Computed values

A sheet of VReS4 (-2% biaxial strain in its plane) was studied in AM05, where its strain-induced change in total energy equals 11.90 meV atom⁻¹ and its avg. in-plane σ2D (tension > 0) equals -3.624 N/m.

GaInAsSb (#156) (-0.5% biaxial strain parallel to (0001)) was studied in PET-MAD-S 1.6 (machine-learned potential), where its strain-induced change in total energy equals 0.434 meV atom⁻¹ and its half-trace of the in-plane stress tensor (compression negative) equals -0.491 GPa.

Within DFT-PBE, GaInCu2Se4 (#82) (-3% biaxial strain parallel to (001)) is found to have a strain-induced change in total energy of 9.710 meV atom⁻¹ and a half-trace of the in-plane stress tensor (compression negative) of -2.159 GPa.

AlGaAs2 (#115) (-4.5% (001) biaxial strain, out-of-plane dimension fixed) was studied in GFN1-xTB (tight binding), where its strain-induced change in total energy equals 45.59 meV atom⁻¹ and its half-trace of the in-plane stress tensor (compression negative) equals -7.988 GPa.

Within MACE-MPA-0 (machine-learned potential), GeSiO4 (#9) (+1.6% (001) biaxial strain, out-of-plane dimension fixed) is found to have a strain-induced change in total energy of 2.023 meV atom⁻¹ and a half-trace of the in-plane stress tensor (compression negative) of 1.210 GPa.

Within rigid-ion Morse (force field), BST50 (BaSrTi2O6) (#225) (-2.4% biaxial strain parallel to (110)) is found to have a strain-induced change in total energy of 16.55 meV atom⁻¹ and a half-trace of the in-plane stress tensor (compression negative) of -9.188 GPa.

Within DFT-PBEsol, AlGaZnO4 (#160) ([11-20]–[1-100] shear strain: +2.25%) is found to have a strain-induced change in total energy of 0.797 meV atom⁻¹ and a shear stress τ of 1.098 GPa.

Within DFT-PBEsol, HgCd2F6 (#164) (+1.5% biaxial strain parallel to (0001)) is found to have a strain-induced change in total energy of 1.366 meV atom⁻¹ and a half-trace of the in-plane stress tensor (compression negative) of 1.209 GPa.

GaAl3O6 (#146) (-1% biaxial strain parallel to (0001)) was studied in DFT-PBEsol, where its strain-induced change in total energy equals 3.240 meV atom⁻¹ and its half-trace of the in-plane stress tensor (compression negative) equals -5.577 GPa.

HgZnCd4Te6 (#6) (+2.25% strain along [010], no Poisson relaxation) was studied in Stillinger-Weber (force field), where its strain-induced change in total energy equals 3.736 meV atom⁻¹ and its uniaxial stress (tension positive) equals 1.604 GPa.

SnHfSi2O8 (#119) (ε_[001] = -1%, uniaxial) was studied in MACE-MPA-0 (machine-learned potential), where its strain-induced change in total energy equals 1.227 meV atom⁻¹ and its uniaxial stress (tension positive) equals -3.589 GPa.

Ge5Si (#156) (+2% (0001) biaxial strain, out-of-plane dimension fixed) was studied in PET-MAD-S 1.6 (machine-learned potential), where its strain-induced change in total energy equals 8.743 meV atom⁻¹ and its half-trace of the in-plane stress tensor (compression negative) equals 2.998 GPa.

Within PBE+D3(BJ), cubic cadmium telluride (-2.4% biaxial strain parallel to (001)) is found to have a strain-induced change in total energy of 5.033 meV atom⁻¹ and a half-trace of the in-plane stress tensor (compression negative) of -0.982 GPa.

Within MACE-MPA-0 (machine-learned potential), 51R-silicon carbide (ε_[0001] = +0.75%, uniaxial) is found to have a strain-induced change in total energy of 0.965 meV atom⁻¹ and a uniaxial stress (tension positive) of 3.866 GPa.

Within DFT (LDA), CsBiO3 (Pm-3m) (-0.8% uniaxial strain along [001]) is found to have a strain-induced change in total energy of 0.685 meV atom⁻¹ and a uniaxial stress (tension positive) of -1.629 GPa.

Within MACE-MPA-0 (machine-learned potential), CoRh (#166) (-3% (11-20) biaxial strain, out-of-plane dimension fixed) is found to have a strain-induced change in total energy of 44.05 meV atom⁻¹ and a half-trace of the in-plane stress tensor (compression negative) of -19.86 GPa.

Within rigid-ion Morse (force field), ZnMg3O4 (#215) (-1% biaxial strain parallel to (001)) is found to have a strain-induced change in total energy of 0.511 meV atom⁻¹ and a half-trace of the in-plane stress tensor (compression negative) of -0.699 GPa.

Within PET-MAD-S 1.6 (machine-learned potential), AlGa2InSe6 (#146) (-3% strain along [0001], no Poisson relaxation) is found to have a strain-induced change in total energy of 7.700 meV atom⁻¹ and a uniaxial stress (tension positive) of -3.725 GPa.

Within DFT-PBEsol, 3C-aluminum nitride (+0.75% biaxial strain parallel to (111)) is found to have a strain-induced change in total energy of 1.712 meV atom⁻¹ and a half-trace of the in-plane stress tensor (compression negative) of 3.595 GPa.

Within DFT-PBEsol, PdNa2C2 (#164) (-1% biaxial strain parallel to (0001)) is found to have a strain-induced change in total energy of 0.846 meV atom⁻¹ and a half-trace of the in-plane stress tensor (compression negative) of -0.702 GPa.

Within DFT-PBE, Al4Fe2Be5 (#12) (-3.6% (001) biaxial strain, out-of-plane dimension fixed) (remark: doubtful) is found to have a strain-induced change in total energy of 34.40 meV atom⁻¹.

Within PET-OMat-S+D3(BJ) (machine-learned potential), TiCa2GeN4 (#82) (-1% biaxial strain parallel to (001)) is found to have a strain-induced change in total energy of 0.475 meV atom⁻¹ and a half-trace of the in-plane stress tensor (compression negative) of -0.540 GPa.

Ga4CoTh (#63) (-4.5% strain along [001], no Poisson relaxation) was studied in PET-OMat-S (machine-learned potential), where its strain-induced change in total energy equals 19.35 meV atom⁻¹ and its uniaxial stress (tension positive) equals -7.968 GPa.

ZnO (F-43m) (+1.5% biaxial strain in the (111) plane) was studied in PET-OMat-S (machine-learned potential), where its strain-induced change in total energy equals 4.002 meV atom⁻¹ and its half-trace of the in-plane stress tensor (compression negative) equals 3.407 GPa.

Sn3Si5 (C2/c) (-1.2% uniaxial strain along [100]) was studied in GFN1-xTB (tight binding), where its strain-induced change in total energy equals 1.056 meV atom⁻¹ and its uniaxial stress (tension positive) equals -1.104 GPa.

α-NaS (P-62m) (+2% biaxial strain in the (0001) plane, other dimensions held) was studied in PET-OMAD-S+D3(BJ) (machine-learned potential), where its strain-induced change in total energy equals 3.982 meV atom⁻¹ and its half-trace of the in-plane stress tensor (compression negative) equals 1.430 GPa.

PdAu (R-3m) (+1.2% uniaxial strain along [1-100]) was studied in PET-OMAD-S (machine-learned potential), where its strain-induced change in total energy equals 0.793 meV atom⁻¹ and its uniaxial stress (tension positive) equals 1.332 GPa.

Within PET-MAD-S 1.6 (machine-learned potential), TiZr2HfN4 (#44) (+1.5% biaxial strain parallel to (001)) is found to have a strain-induced change in total energy of 8.827 meV atom⁻¹ and a half-trace of the in-plane stress tensor (compression negative) of 8.152 GPa.

BiTaNa2O6 (#123) (ε_[100] = -1%, uniaxial) was studied in DFT-PBEsol, where its strain-induced change in total energy equals 1.308 meV atom⁻¹ and its uniaxial stress (tension positive) equals -3.467 GPa.

Within SevenNet-0 (machine-learned potential), Li2CdSnS4 (Pmn21) (+3% biaxial strain in the (010) plane) is found to have a strain-induced change in total energy of 8.168 meV atom⁻¹ and a half-trace of the in-plane stress tensor (compression negative) of 1.833 GPa.

Within DFT (LDA), SnSiO4 (#65) (-1.6% biaxial strain parallel to (100)) is found to have a strain-induced change in total energy of 9.109 meV atom⁻¹ and a half-trace of the in-plane stress tensor (compression negative) of -9.722 GPa.

ScSbSe2Te (#160) (+2.25% strain along [1-100], no Poisson relaxation) was studied in MACE-MPA-0+D3(BJ) (machine-learned potential), where its strain-induced change in total energy equals 2.896 meV atom⁻¹ and its uniaxial stress (tension positive) equals 1.528 GPa.